With HISS, we obtain for an O vacancy with added H near the interface of amorphous Al2O3 on β-Ga2O3(-201) (1.1 Å into the β-Ga2O3 from interface 1) (remark: one site in one model; shallow levels aren't counted; the passivant doesn't stay bonded at the defect; its depth differs with its charge) a stable charge with the Fermi level at the VBM of β-Ga2O3 of 3 e and a stable charge with the Fermi level at the CBM of β-Ga2O3 of 1 e.